First-principles data

| Crystal | Symmetry | Method | Theoretical onset above band gap [eV] | Onset of direct absorption at 10 per μm [eV] | Direct absorption at 589 nm [per μm] | Efficiency of an ideal solar cell 0.5 μm thick by direct absorption [%] |
|---|---|---|---|---|---|---|
| Ba3Pa2As2O5 | I4/mmm, No. 139 | r2SCAN shifted to the HSE06 gap+SOC | 0.62 | 2.46 | 4.8 | 20.1 |
| CsTl2SF | P21/m | r2SCAN+rVV10 shifted to the HSE06 gap | 0.45 | 2.58 | 2.1 | 16.2 |
| BiOSe | I4/mmm | r2SCAN shifted to the HSE06 gap | 0.24 | 1.50 | 17 | 24.9 |
| K2Co2F7 | Ama2, No. 40 | r2SCAN+U shifted to the HSE06 gap | 1.29 | 4.22 | 0.45 | 3.3 |
| Na2SrEuF8 | I-4m2, No. 119 | r2SCAN shifted to the HSE06 gap | 0.25 | 0.86 | 9.5 | 14.6 |
| Li3NiIn2O6 | C2/m | r2SCAN+U shifted to the HSE06 gap | 0.24 | 3.18 | 0.00 | 9.9 |
| Cs2Pa3NpO12 | R-3m, No. 166 | r2SCAN shifted to the HSE06 gap+SOC | 0.10 | 3.85 | 0.00 | 9.3 |
| Rb3Al2Bi3 | Cmcm, No. 63 | r2SCAN shifted to the HSE06 gap+SOC | 0.11 | 1.61 | 32 | 21.7 |